Computed values

compound & symmetry & system & method & remark & result \\
\hline
CdInSbTe & R3m & - & r²SCAN+rVV10 & - & cell volume per atom 34.7 A^3/atom \\
ordered Hg$_{0.25}$Cd$_{0.75}$Te & I-42m & (102) face, terminated by HgCd$_{3}$Te$_{4}$ over HgCd$_{3}$Te$_{4}$, from the bulk band edges & DFT-HSE06 & - & ionisation energy 5.61 eV \\
zircon-type ZrSiO$_{4}$ & - & O$_\text{i}$, at the allowed chemical potentials that minimize its formation energy & r²SCAN with HSE06 band edges & further charges may be stable & defect formation energy E^f for a mid-gap Fermi level 3.39 eV \\
wurtzite-stannite CZGeS & - & Cu vacancy defect, under the most favorable growth conditions for the defect & r²SCAN with HSE06 band edges & - & defect formation energy E^f for a mid-gap Fermi level 0.10 eV \\
Ba$_{3}$(AsO$_{4}$)$_{2}$ & R-3m & Si$_\text{As}$ & r²SCAN with HSE06 band edges & further charges may be stable & no. of unpaired e⁻ (charge 0) 1; no. of unpaired e⁻ (charge -1) 0.00 \\
CsMn(SCN)$_{3}$ & P2$_{1}$/c & neutral Vac$_\text{N}$, in the nitrogen-rich limit, 4e position at fractional coordinates 0.28, 0.59, 0.47 & DFT-r2SCAN & - & defect formation energy 2.60 eV \\
AlTi$_{4}$N$_{3}$ & P6$_{3}$/mmc & (10-10) face, terminated by AlTi$_{2}$N$_{2}$ over Ti$_{4}$N$_{2}$ & DFT-r2SCAN & - & work function Φ 4.14 eV \\
GaN & - & (N$_\text{i}$ + As$_\text{N}$) complex & DFT-HSE06 & As_N–N_i(-1) is lower with its parts further apart & complex binding energy for Fermi level at the conduction band minimum (positive if bound) -0.43 eV \\
Co4Ga3Al & P4/mmm & neutral Al vacancy, Al-rich & DFT-r2SCAN & ends as Co on Al's site beside a vacancy of Co & defect formation energy 2.36 eV \\
stannite Cu2CdSnSe4 & I-42m & Sb on Sn's site, in the growth that favours it most & r²SCAN with HSE06 band edges & - & defect formation energy E^f for a mid-gap Fermi level 0.55 eV \\
Hf$_{3}$Cu$_{4}$Si$_{2}$ & P-62m & (0001) face, terminated by Hf$_{3}$Cu over Cu$_{3}$Si$_{2}$ & DFT-r2SCAN & - & work function Φ 4.50 eV \\
CoCu$_{3}$Al$_{4}$ & P4/mmm & (001) face, terminated by Cu over Al, Cu, Al and Co and, on the other side, terminated by Al over Cu, Al and Co & DFT-r2SCAN & - & avg. surface energy γ$_{s}$ 1.59 J/m²; average tensile surface stress (τ$_{11}$ + τ$_{22}$)/2 2.2 N/m \\
ferroelectric orthorhombic HfO$_{2}$ & - & (Y$_\text{Hf}$ + Si$_\text{Hf}$) complex & PBE0 & the host may rearrange around Si_Hf–Y_Hf(+1) & (+/0) thermodynamic transition level above the valence band edge 1.04 eV \\
ordered In$_{0.5}$Al$_{0.5}$Sb & P-4m2 & (100) face, terminated by InSb over AlSb and, on the other side, terminated by AlSb over InSb & r²SCAN+rVV10 & - & avg. surface energy γ$_{s}$ 0.65 J/m²; unoccupied surface-state position below the conduction band edge 0.26 eV; average tensile surface stress (τ$_{11}$ + τ$_{22}$)/2 0.5 N/m \\
hawleyite (CdS) & - & Cr$_\text{i}$, at the allowed chemical potentials that minimize its formation energy & r²SCAN with HSE06 band edges & further charges may be stable & defect formation energy E^f for a mid-gap Fermi level 0.99 eV \\
ThNF & R-3m & Nb$_\text{Th}$ & DFT-HSE06 & further charges may be stable & (+/0) thermodynamic transition level above the valence band edge 2.72 eV; (+/0) thermodynamic transition level below the conduction band edge 0.57 eV \\
L21 Ni$_{2}$TiSn & - & (100) face, terminated by TiSn over 2 Ni and, on the other side, terminated by 2 Ni over TiSn & DFT-r2SCAN & - & avg. surface energy γ$_{s}$ 2.03 J/m²; average tensile surface stress (τ$_{11}$ + τ$_{22}$)/2 2.4 N/m \\
stannite Ag$_{2}$CdSnSe$_{4}$ & - & (103) face, terminated by Se over Sn and, on the other side, terminated by Ag over Se & r²SCAN+rVV10 & - & avg. surface energy γ$_{s}$ 0.47 J/m²; average tensile surface stress (τ$_{11}$ + τ$_{22}$)/2 0.4 N/m \\
ordered Hg$_{0.5}$Cd$_{0.5}$Te & R3m & (01-18) face, terminated by HgTe (out of HgCdTe$_{2}$) over HgCdTe$_{2}$, from the bulk band edges & DFT-HSE06 & - & CBM depth below vacuum 4.97 eV \\
MgCd3S4 & P-43m & V on Mg's site, in the growth that favours it most & r²SCAN+rVV10 with HSE06 band edges & - & defect formation energy E^f for a mid-gap Fermi level 0.48 eV \\
Ba$_{3}$SnP$_{3}$ & P2$_{1}$/c & Vac$_\text{Ba}$, Wyckoff position 4e (0.23, 0.57, 0.2), at the chemical potential limit most favorable to the defect & r²SCAN+rVV10 with HSE06 band edges & further charges may be stable & defect formation energy E^f for a mid-gap Fermi level 0.78 eV \\
MgIrP & P2$_{1}$/c & (010) face, terminated by MgIrP over MgIrP & DFT-r2SCAN & - & directionally averaged tensile surface stress 0.6 N/m \\
Ag$_{3}$SbS$_{4}$ & Pmn2$_{1}$ & (010) face, terminated by 2 S over 2 Ag, from the bulk band edges & DFT-HSE06 & - & ionisation energy 6.21 eV \\
YFe$_{4}$Al$_{8}$ & I4/mmm & (101) face, terminated by Al over Fe$_{2}$Al$_{2}$ & DFT-r2SCAN & - & work function Φ 4.28 eV \\